First-principles data

DFT (r2SCAN) predicts that CaZnSbF (P4/nmm) has a rigidity modulus of 20.9 GPa, an E of 55.8 GPa, a Poisson's coefficient ν of 0.33, a density of 5.13 g/cm^3, a bulk modulus of elasticity of 55.6 GPa and a Ranganathan–Ostoja-Starzewski anisotropy index of 1.8.

r2SCAN shifted to the HSE06 gap predicts that NaLiHfF₆ (P3̄1c) has an optical absorption edge at 1 μm⁻¹ (direct transitions only) of 10.04 eV, a theoretical optical absorption onset relative to Eg of 0.13 eV, an optical absorption edge at 10 μm⁻¹ (direct transitions only) of 10.09 eV, an α_direct at λ = 589 nm of 0.00 per μm and an ideal PCE at 0.5 μm absorber thickness (direct transitions only) of 0.0 %.

DFT (r2SCAN) gives La₄MgSi₃O₁₃ (P6₃) a formation enthalpy of -3.5 eV atom⁻¹.

DFT (r2SCAN) predicts that Y₂Zr₂₄O₅₁ (Pmm2) has an energy separation ΔE to the next valence band of 0.01 eV.

DFT (r2SCAN) gives LaMg₆Zn₄ (P6̄m2) a cell volume per atom of 20 Å³ per atom.

DFT (r2SCAN) gives AgAlF₅ (Immm) a formation enthalpy of -2.7 eV atom⁻¹.

DFT (r2SCAN) predicts that Nb₂MnRu (Fm3̄m) has a shortest Nb–Mn bond length of 2.70 Å and a shortest Nb–Ru bond length of 2.70 Å.

DFT (r2SCAN) predicts that NiInTiSe₃ (P2₁/m) has an elastic tensor component C11 of 40.8 GPa, an elastic tensor component C12 of 21.4 GPa, an elastic tensor component C13 of 29.2 GPa, an elastic tensor component C22 of 93.5 GPa, an elastic tensor component C23 of 24.6 GPa and an elastic tensor component C33 of 67.3 GPa.